At the r2SCAN level, the recoil ejection of SiCl from the surface of hydroxylated α-cristobalite SiO₂(101) (4.9 OH/nm², as single silanols) with 0.6 HCl/nm² added (SiCl launched as a whole along the outward normal, its Si having 3 bonds to surface O and lying 3.51 Å below the outermost atom, 1.63 nm² surface cell, T = 0 K) shows a mean length of its Si-O bonds to the surface (before the kick) of 1.61 Å, a Si-Cl bond length within the group (before the kick) of 2.03 Å, a total Bader charge of the group (before the kick) of 2.42 e, a Bader charge of the kicked Si (before the kick) of 3.17 e and a mean Bader charge of the O bonded to it (before the kick) of -1.62 e.